First-principles data

GGA-PBEsol run on rock-salt ZrN [Fm-3m], C substituting for N, 1 in 16 finished: substitution energy = 1.72 eV
GGA-PBEsol run on MoW₄ [R-3m], Nb_Mo defect, 1 in 7 finished: substitution energy = -0.31 eV
PBE+D3(BJ) run on β-N₄Si₃, O_N defect (site 2 of 2), 1 in 16 (remark: doubtful: it includes the strain energy of another functional's geometry) finished: substitution energy = 1.16 eV
PET-OMat-S (machine-learned potential) run on B₂MgO₆Ti [R-3], Ag_Mg defect, 1 in 4 finished: substitution energy = 6.35 eV
GGA-PBEsol run on CGeSiSn [P6₃mc], In_Ge defect, 1 in 8 finished: substitution energy = 1.29 eV
GGA-PBE run on PtSeTe [P3m1], Bi_Se defect, 1 in 9 finished: substitution energy = 0.20 eV
GGA-PBE run on GaSb [P3m1], Pb_Ga defect, 1 in 18 (remark: doubtful) finished: substitution energy = 0.93 eV
SevenNet-l3i5 (machine-learned potential) run on Pb₄S₃Se [Pmmm], P_Se defect, 1 in 4 finished: substitution energy = 1.31 eV